First-principles data

optB88-vdW run on Sr5Bi2O2 (space group P4/mmm), F substituting for O, 1 in 8 (remark: doubtful: it includes the strain energy of another functional's geometry) finished: ΔE_sub = 0.03 eV
HSE06+D3 run on MoSeTe (space group Pnnm), sheet, 3 layers finished: average nearest-neighbor distance = 2.570 angstrom, z_max − z_min of the atomic positions = 17.53 angstrom, average interlayer distance d = 6.900 angstrom
r2SCAN run on HgZn2SSe2 (space group Cm), neutral S vacancy, 36-atom cell, from the pure elements finished: energy of formation = 2.32 eV
optB88-vdW run on AgBC4N4 (space group P-43m), Y substituting for Ag, 1 in 4 finished: calculated widest DOS gap near the Fermi level EF = 3.171 eV, calculated energy of the lowest unoccupied state relative to the highest occupied state = 0.389 eV
TM run on thortveitite-type In2Ge2O7, Zr substituting for In, 1 in 6 (remark: doubtful: it includes the strain energy of another functional's geometry) finished: ΔE_sub = -4.06 eV
r2SCAN run on GdGa2 (space group P6/mmm) finished: density of states within about 0.2 eV of the Fermi energy = 0.370 states/eV per atom, Fermi-surface average of vF = 6.305 10⁵ m/s, DOS spin polarization near EF = -8.86 %, maximum spin magnetic moment on a single atom = 6.875 μB
PBEsol run on SrCaSb (space group I4/mmm) finished: C44 = 22.41 GPa, polycrystalline Poisson's ratio ν (Hill average) = 0.201, longitudinal acoustic velocity (polycrystalline average) = 4.072 km/s, speed of sound (shear waves, polycrystal) = 2.491 km/s, ΘD (elastic) = 254.4 K
AM05 run on Au9CuIn2 (space group P4/mmm), Ga substituting for Au (site 4 of 4), 1 in 18 (remark: doubtful: it includes the strain energy of another functional's geometry) finished: ΔE_sub = -0.10 eV
HSE06 run on AuAg2In (space group I4/mmm), (100) facet, 6.1 Å film finished: calculated bandgap = 0.00 eV
HISS+SOC run on orthorhombic-I HfO2, (010) facet, 10.0 Å film finished: CBM depth below vacuum = 2.69 eV [observed: HfO2 (phase not stated): electron affinity 2.5 eV]
vdW-DF3-opt1 run on Ca3RhSn3 (space group C2/m), (110) facet, 8.4 Å film finished: density of states within about 0.2 eV of the Fermi energy = 0.451 states/eV per atom
SCAN+rVV10 run on MgY2Te4 (space group C2/m), (010) surface, 6.4 Å film finished: ionisation energy = 5.32 eV
HSE06 run on layered perovskite Sr2RuO4, As substituting for O (next to 1 Ru), 1 in 20 (remark: doubtful: the cells may be in different spin or electronic states, so their differences needn't come from the stated change) finished: density of states within about 0.4 eV of the Fermi energy = 0.404 states/eV per atom
HSE06 run on SrLa2 (space group I4/mmm), (110) facet, 13.2 Å film finished: vacuum work function = 2.63 eV
LDA run on Hf6CN5 (space group P2/m), neutral N vacancy (site 1 of 3), 24-atom cell finished: density of states within about 0.4 eV of the Fermi energy = 0.303 states/eV per atom
r2SCAN run on Y2AuP2O (space group C2/m), Cl substituting for O, 1 in 6 finished: density of states within about 0.4 eV of the Fermi energy = 0.153 states/eV per atom